Simulation summary

PbSnFe (Ima2), AFM, alternating (110) planes by HISS (remark: doubtful: this method may have relaxed the cell to another structure than the given one) -> magnetization M 0.00 μB/atom
Ti$_{4}$Pb$_{3}$SrO$_{12}$ (Amm2) by HSE06 -> calculated direct gap E$_{g}$,dir 3.058 eV